DFT results

F2O6PdS2 (P-3) by r2SCAN+rVV10 -> averaged Pd self-IFC 203 N/m, averaged S self-IFC 1251 N/m, averaged O self-IFC 395 N/m, averaged F self-IFC 222 N/m